{"compound": "Co₂FeAl(110)", "space_group": "P4/mmm", "system": "6.1 Å thin film", "method": "EAM (force field)", "surface energy per unit area [J/m^2]": 1.68}